Cu2O(100) with 5.6 bridging OH per nm² (a model of copper's native oxide), reaction C4H10O3P* + H2 → BuPO3H2 + H* at a full inhibitor layer of butylphosphonic acid (bound by BuPO3H2 + OH* → PC4H10O3* + H2O; 5.6 per nm²), 1.43 nm² cell, gas at 10 Pa; transition-state theory on HSE06-D3(BJ)//r2SCAN+rVV10 (remark: r2SCAN+rVV10 missed its lab check on layers' densities and losses); Arrhenius-form activation energy for release of the gaseous product from the surface at 250 °C: 0.93 eV; 250 °C desorption rate constant of the gaseous product, as log10(k/s⁻¹): 12.1
ZnInGaO4 (R3m), Li_{Ga} center, in the growth that favours it most, with chemical potentials relative to the elements of -2.91 eV for Li and -3.76 eV for Ga; r2SCAN with HSE06 band edges (remark: not checked against measurements); defect formation energy at the valence band maximum (q = +2): 3.14 eV; defect formation energy at the valence band maximum (q = -2): 5.77 eV
the reaction cyclo[CH(O)CH2CH2CHCHCH2CH2CH]* + O* → cyclo[C(O)CH2CH2CHCHCH2CH2CH]* + OH* on Cu(111); RPBE//rev-vdW-DF2 (remark: not checked against measurements); ΔE_rxn (species adsorbed separately): -0.54 eV
pristine Ru(0001), reaction [C3H7O]* + HfCl4 → Cl* + [C3H7O]HfCl3 at a full inhibitor layer of isopropanol (bound by iPrOH → C3H7O* + ½ H2; 3.8 per nm²), 1.57 nm² cell; rev-vdW-DF2//r2SCAN+rVV10 (remark: not checked against measurements; the separated products may be too high); E(separated products) − E(separated reactants): -0.40 eV
otherwise H-passivated Ge(001)-(2×1) surface, band of the Ge-H stretch of GeH bonded to two Ge (one mode per cell) at the reacting site after the step GeH3* → GeH* + H2(g) (at the two atoms of one dimer (Ge-GeH3 and Ge-H)), 2.6 nm² cell; PBEsol (remark: the product may have lower forms); bond length averaged over the stretching bonds: 1.622 Å
clean Si(001)-(2×1) apart from the reaction site, reaction SnH2* → Sn* + H2(g) (elimination from an adsorbed fragment; the group's H leaves with one of its own H atoms) bridging neighbouring atoms of two dimers in one row (Si and Si), 2.36 nm² cell; transition-state theory on rev-vdW-DF2//r2SCAN+rVV10 (remark: not checked against measurements; a state with two lone dangling bonds may have a lower, spin-polarized form); lg(k/s⁻¹) at 400 °C: 4.5; lg(k/s⁻¹) at 600 °C: 6.6; lg(k/s⁻¹) at 800 °C: 8.0; lg(k/s⁻¹) at 1000 °C: 8.9
SrAu2Al2 (P4/nmm), r2SCAN structure; r2SCAN + SOC; areal ballistic conductance for transport normal to the (001) plane: 0.247 ×10¹⁵ S/m²; areal ballistic conductance for transport normal to the (100) plane: 0.586 ×10¹⁵ S/m²; areal ballistic conductance for transport normal to the (110) plane: 0.571 ×10¹⁵ S/m²; areal ballistic conductance for transport normal to the (101) plane: 0.559 ×10¹⁵ S/m²; areal ballistic conductance for transport normal to the (111) plane: 0.558 ×10¹⁵ S/m²
amorphous oxide with a metal composition of In:Ga:Zn = 1:3:2, Ga atom (bonded to 4 O; 2.59 Å from the defect) at interstitial H (charge -1; as a hydroxyl; nearest metals Zn at 2.6 Å, Ga at 2.6 Å, Ga at 2.7 Å, In at 3.3 Å and In at 3.3 Å); r2SCAN (remark: not checked against measurements; a learned potential made the glass; metals trap two of the electrons, and in HSE06 such forms are almost never as stable as charge +1; without the cell's charged background, about 0.2 eV higher per unit of positive charge; with the core hole its sign may differ); Ga 1s binding energy shift without final-state effects, relative to the Ga average in the defect-free film: 0.40 eV; ΔEB(Ga 1s, initial state) with respect to the same site in the defect-free cell: 0.24 eV
a-SiO2 (4.1 OH/nm²), band of the antisymmetric Hf-Cl stretch of Cl bonded to Hf (mixed with the torsion of OH bonded to Si; one mode per cell) at the reacting site after the step O-H* + HfCl4 → O-HfCl3* + HCl, 1.5 nm² cell; rev-vdW-DF2 (remark: not checked against measurements; one small patch, and a learned potential made the glass; the product may have lower forms; less sure, as it couples to atoms that were held); IR intensity per cell with the field normal to the surface: 1.6 km/mol
Rh(111) with adsorbed BF3; r2SCAN+rVV10//rev-vdW-DF2 (remark: the same calculation in rev-vdW-DF2 missed its lab check; the slab's lower magnetic state isn't used); adsorption energy, with more negative values meaning stronger binding: -0.34 eV; reaction energy to form it from the gases HF, BH3 and H2: -4.63 eV
alpha-Si3N4 (P31c), Ir_{Si} center, on the 6c site with 4 N neighbours at a mean 1.74 Å; r2SCAN with HSE06 band edges (remark: such peaks were too low in GaN); emission peak energy for radiative hole capture in charge state -1: 2.56 eV
amorphous oxide with a metal composition of In:Ga:Zn = 1:3:6, Zn atom (bonded to 4 O at 1.92 to 2.09 Å), defect-free, quenched sample 3; LAK on r2SCAN geometries (remark: such values missed their lab check; a learned potential made the glass); ⁶⁷Zn quadrupole coupling C_Q (eQV_zz/h): -24.7 MHz